When monoclinic Ga2S3 [Cc] is calculated with r2SCAN, the maximum squared thickness-shear coupling factor is 1.5 %, the maximum clamped-film piezoelectric constant e31,f is 0.24 C/m2 and the highest figure of merit for piezoelectric energy harvesting is 0.6 GPa.
When KGe₃TaO₉ [P6̄c2] is calculated with r2SCAN, the maximum squared thickness-shear coupling factor is 0.1 %, the maximum clamped-film piezoelectric constant e31,f is 0.08 C/m2 and the highest figure of merit for piezoelectric energy harvesting is 0.07 GPa.